Y2CuO4 (#64)
functional: PBEsol
computed band gap: 0.00 eV

IrRh3 (Pmmm), (110) surface, 8.8 Å film
functional: r2SCAN
work function: 5.25 eV

Sc5AuAl4(110) surface (#123), thickness t = 9.5 Å
functional: HSEsol
computed band gap: 0.00 eV

BaLaPd2Ga2, (11-20) film, about 9 Å thick, with lead in place of the outermost gallium
functional: HISS
computed band gap: 0.00 eV

Chevrel-phase Mo3S4, substitutional Br impurity at the S site (3-fold site), 1-in-16 replacement
functional: vdW-DF-C09
computed widest gap near the Fermi level: 0.514 eV
computed gap between filled and empty levels: 0.000 eV
observed: undoped Mo3S4 (Mo6PbS8 type, R-3): band gap 0 eV (a metal, no gap)

Na2TlFeO4 (P2/m), Sn substituting for Tl, 1 in 4
functional: PBEsol+U
remark: doubtful
net spin moment of the cell: 0.001 μB
largest spin moment on one atom: 4.065 μB

TiPdNiAu, (100) film, about 8 Å thick, with copper in place of the outermost gold
functional: PBEsol
density of states within about 0.2 eV of the Fermi level: 0.841 states/eV per atom
spin polarisation near the Fermi level: 9.86 %
largest spin moment on one atom: 0.341 μB

La4Ti3O12 (R-3), Hf substituting for Ti (site 2 of 2), 1 in 6
functional: HSE06
remark: doubtful: it includes the strain energy of another functional's geometry
substitution energy: -0.76 eV

Ru2Al3 (#139), substitutional Bi impurity at the Ru site, 1-in-10 replacement
functional: r2SCAN
remark: doubtful: the average over energy may be far from the value at the Fermi level itself, and can even change the other way
density of states within about 0.4 eV of the Fermi level: 0.281 states/eV per atom

ordered Hf0.5Ti0.5S2(100) surface (#4), thickness t = 11.6 Å
functional: HSE06
computed band gap: 1.34 eV

diamond-cubic Ge (#227), substitutional vanadium, 1-in-54 replacement
functional: LDA
remark: doubtful: the moment doesn't fit the electron count, so bands are partly filled on this k-mesh
net spin moment of the cell: 1.578 μB
largest spin moment on one atom: 1.464 μB

VPtGa(110) surface (#107), thickness t = 3.9 Å
functional: HSEsol
computed band gap: 0.00 eV

Ta5RhPt4(101) surface (#123), thickness t = 11.1 Å
functional: MACE-MPA-0 (machine-learned potential)
surface energy: 2.51 J/m²

V3Mo2Ru (P4/mmm), Co substituting for Ru, 1 in 4
functional: PBEsol
lattice constant a: 3.009 Å
lattice constant c: 9.031 Å
mean distance from the doped site to its 8 nearest neighbours: 2.591 Å
change in volume per atom: -0.695 %

TaPtAl (#216)
functional: rMS-RPBEl
remark: doubtful: it includes the strain energy of another functional's geometry
energy of formation: -0.71 eV per atom

GeSi2 (#10), substitutional P impurity at the Si site (next to 2 Ge and 2 Si), 1-in-16 replacement
functional: r2SCAN
lattice constant a: 6.755 Å
lattice constant b: 3.895 Å
lattice constant c: 9.483 Å
mean distance from the doped site to its 4 nearest neighbours: 2.375 Å
change in volume per atom: -0.662 %